Simulation summary

At the PBEsol ΔSCF on r2SCAN+rVV10 geometries level, a surface Ti atom (bonded to 5 N, and to N of the adsorbate; 0.1 Å below the adsorbate-free surface's top heavy atom; one of 2 alike) beside the adsorbed product of the step Zr(NEtMe)4 → Zr(NEtMe)3* + NEtMe* on clean (100)-oriented TiN surface (coverage 0.86 per nm²) (remark: its lab check passed, but had no case like this; its calibration, in a metal, may not carry over; the product may have lower forms) shows a Ti 2p3/2 BE (vs. EF, one-point calibration to experiment) of 454.69 eV. According to RPBE, PtAl2 in Fm-3m (fluorite-type structure, under a constant hydrostatic pressure of 4 GPa, in shear on (001) along [110], other stresses relaxed, stress and strain counted from the hydrostatic state) (remark: past the peak, where the crystal may have given way; past the first instability in r2SCAN) has a Cauchy shear stress at 32.4% shear strain of 6.43 GPa.